Compound  Symmetry  Functional  Remark  Heat of formation [eV/atom]
Ti2Fe7  Fmmm  r2SCAN meta-GGA  doubtful: it includes the strain energy of another functional's geometry  -0.1
tetragonal ordered In0.75Ga0.25Lu  #123  r2SCAN meta-GGA  -  -0.5
orthorhombic Nb2NiO6  #65  DFT (PBEsol)  not the ground state  -2.3
monoclinic Ag2CdS3SiTe  #6  r2SCAN meta-GGA  -  -0.5
monoclinic Cd2PbSe4Zn  #8  SCAN+rVV10  doubtful: it includes the strain energy of another functional's geometry  -0.6
orthorhombic Cd6Pb2SSe4Te3  #42  HSE06 hybrid DFT  -  -0.6
triclinic C14H26NiO6  #2  vdW-DF2  doubtful: it includes the strain energy of another functional's geometry  -0.4
rhombohedral AlCu2RhSc4  #166  DFT (PBEsol)  -  -0.5
orthorhombic Ba4Ga3Ge  #25  MACE-MPA-0 (machine-learned potential)  -  -0.4
Ag2AlGaTe4  Pc  r2SCAN meta-GGA  -  -0.4
tetragonal CuHfZr  #129  r2SCAN meta-GGA  -  -0.1
KGaS2  I-42d  vdW-DF3-opt2  -  -1.1
cubic V3Zn  #221  r2SCAN meta-GGA  -  0.0
orthorhombic NdTe3  #63  BEEF-vdW  -  -1.0
trigonal CoIn3Ni2  #164  RPA@PBEsol  doubtful: it includes the strain energy of another functional's geometry  -0.1
Cd3Zn2S5  I-4m2  DFT-LDA  -  -0.7